First-principles data

amorphous Ga-Zn mixed oxide with a molar Ga-to-Zn ratio of 5:1, Ga atom (bonded to 4 O; 3.50 Å from the defect) at an O vacancy holding one H (charge +1; as H on metal; the missing O was bonded to 3 Ga; nearest metals Ga at 1.9 Å, Ga at 2.0 Å, Ga at 2.1 Å, Ga at 3.0 Å and Ga at 3.5 Å) / DFT (r2SCAN) (remark: not checked against measurements; a learned potential made the glass; without the cell's charged background, about 0.2 eV higher per unit of positive charge; with the core hole its sign may differ) / initial-state Ga 1s core-level binding energy shift relative to the Ga average in the defect-free film -0.28 eV / change in the atom's initial-state Ga 1s binding energy on introducing the defect 0.04 eV
amorphous Ga-Zn mixed oxide with a molar Ga-to-Zn ratio of 2:1, Ga atom (bonded to 4 O; 3.23 Å from the defect) at an O vacancy (charge +2; the missing O was bonded to 2 Ga and 2 Zn; nearest metals Ga at 2.2 Å, Zn at 2.4 Å, Ga at 2.4 Å, Zn at 2.7 Å and Zn at 2.8 Å) / DFT (r2SCAN) (remark: not checked against measurements; a learned potential made the glass; without the cell's charged background, about 0.2 eV higher per unit of positive charge; with the core hole its sign may differ) / initial-state Ga 1s core-level binding energy shift relative to the Ga average in the defect-free film 0.03 eV / change in the atom's initial-state Ga 1s binding energy on introducing the defect 0.35 eV
a-InGaZnO (In:Ga:Zn = 1:4:1), Ga atom (bonded to 5 O; 3.78 Å from the defect) at an O vacancy (charge +2; the missing O was bonded to 1 In, 1 Ga and 1 Zn; nearest metals Zn at 2.2 Å, In at 2.4 Å, Ga at 2.7 Å, Ga at 3.2 Å and Ga at 3.8 Å) / DFT (r2SCAN) (remark: not checked against measurements; a learned potential made the glass; without the cell's charged background, about 0.2 eV higher per unit of positive charge; with the core hole its sign may differ) / initial-state Ga 1s core-level binding energy shift relative to the Ga average in the defect-free film -0.22 eV / change in the atom's initial-state Ga 1s binding energy on introducing the defect 0.03 eV
amorphous In-Ga mixed oxide with a molar In-to-Ga ratio of 1:5, Ga atom (bonded to 4 O; 2.93 Å from the defect) at an O vacancy (charge +2; the missing O was bonded to 3 Ga; nearest metals Ga at 2.2 Å, Ga at 2.6 Å, Ga at 2.9 Å, Ga at 3.1 Å and Ga at 3.1 Å) / DFT (r2SCAN) (remark: not checked against measurements; a learned potential made the glass; without the cell's charged background, about 0.2 eV higher per unit of positive charge; with the core hole its sign may differ) / initial-state Ga 1s core-level binding energy shift relative to the Ga average in the defect-free film 0.62 eV / change in the atom's initial-state Ga 1s binding energy on introducing the defect 0.24 eV
amorphous Ga2O3, Ga atom (bonded to 4 O; 3.20 Å from the defect) at an O vacancy holding one H (charge -1; as H on metal; the missing O was bonded to 3 Ga; nearest metals Ga at 1.4 Å, Ga at 1.7 Å, Ga at 2.1 Å, Ga at 3.1 Å and Ga at 3.5 Å) / DFT (r2SCAN) (remark: not checked against measurements; a learned potential made the glass; metals trap two of the electrons; without the cell's charged background, about 0.2 eV higher per unit of positive charge; with the core hole its sign may differ) / initial-state Ga 1s core-level binding energy shift relative to the Ga average in the defect-free film -0.01 eV / change in the atom's initial-state Ga 1s binding energy on introducing the defect -0.22 eV